{"compound": "Re", "space_group": "P63/mmc", "system": "free-standing 0.74 nm diameter [0001] nanowire, 13 atoms per repeat", "method": "RPBE on rescaled r²SCAN geometries", "remark": "not checked against measurements", "formation energy per atom relative to the parent bulk crystal at 0 K [eV/atom]": 1.535, "excess energy per unit nominal surface area at 0 K [J m⁻²]": 3.04}
{"compound": "TaC", "space_group": "Fm-3m", "system": "free-standing 1.27 nm diameter [110] nanowire, 36 atoms per repeat, as Ta18C18", "method": "DFT (r2SCAN)", "remark": "not checked against measurements; magnetic here, unlike the bulk, perhaps spuriously", "formation energy per atom relative to the parent bulk crystal at 0 K [eV/atom]": 0.706, "excess energy per unit nominal surface area at 0 K [J m⁻²]": 3.23}
{"compound": "NbSi2", "space_group": "P6222", "system": "free-standing 0.87 nm diameter [0001] nanowire, 27 atoms per repeat, as Nb9Si18", "method": "RPBE on rescaled r²SCAN geometries", "remark": "not checked against measurements; partly reconstructed from the ideal cut", "formation energy per atom relative to the parent bulk crystal at 0 K [eV/atom]": 0.811, "excess energy per unit nominal surface area at 0 K [J m⁻²]": 1.91}
{"compound": "Co", "space_group": "Fm-3m, cubic", "system": "isolated 1.84 nm thick (110) slab, number of atomic layers N = 15", "method": "RPBE on rescaled PBEsol geometries", "remark": "not checked against measurements", "formation energy per atom relative to the parent bulk crystal at 0 K [eV/atom]": 0.161, "excess energy per unit nominal surface area at 0 K [J m⁻²]": 2.17}
{"compound": "Ta2N (tantalum nitride)", "space_group": "P-3m1, trigonal", "system": "freestanding [0001]-oriented nanowire, 0.46 nm in diameter,, modeled as a periodic Ta4N2 cell of 6 atoms", "method": "DFT (r2SCAN)", "remark": "not checked against measurements; magnetic here, unlike the bulk, perhaps spuriously", "formation energy per atom relative to the parent bulk crystal at 0 K [eV/atom]": 2.164, "excess energy per unit nominal surface area at 0 K [J m⁻²]": 2.96}
{"compound": "intermetallic ScAl", "space_group": "Pm-3m, cubic", "system": "freestanding [100]-oriented nanowire, 0.47 nm in diameter,, modeled as a periodic Al2Sc cell of 3 atoms", "method": "PBEsol on rescaled r²SCAN geometries", "remark": "not checked against measurements; the relaxation wasn't fully converged", "energy per atom relative to the bulk crystal at 0 K (excess atoms referenced to Al metal) [eV/atom]": 1.702, "excess energy per unit nominal surface area at 0 K with metallic aluminum as the reference for surplus atoms [J m⁻²]": 1.68}
{"compound": "intermetallic PtAl2", "space_group": "Fm-3m, cubic", "system": "freestanding [100]-oriented nanowire, 0.94 nm in diameter,, modeled as a periodic Al16Pt8 cell of 24 atoms", "method": "DFT (r2SCAN)", "remark": "not checked against measurements", "formation energy per atom relative to the parent bulk crystal at 0 K [eV/atom]": 0.753, "excess energy per unit nominal surface area at 0 K [J m⁻²]": 1.66}